Simulation summary

The band of the O-H stretch of hydrogen-bonded OH bonded to Si (the highest in wavenumber of 3 such; one mode per cell) at the reacting site before the step O-H* + O-SiMe2(NMe2)* → (O)2SiMe2* + HNMe2 (earlier: SiMe2(NMe2)2 binds at O-H and loses NMe2 as HNMe2) on OH-terminated amorphous SiO$_{2}$ (4.1 OH nm⁻²) (cell covering 1.5 square nanometres) was studied in DFT-PBEsol (remark: one small patch, and a learned potential made the glass), where its mean length of the stretching bonds equals 0.985 Å.